Calculated properties

Calculations on Cd2Fe6CN [P4/mmm, #123] with SevenNet-0 (machine-learned potential) yield a bulk modulus of 185 GPa.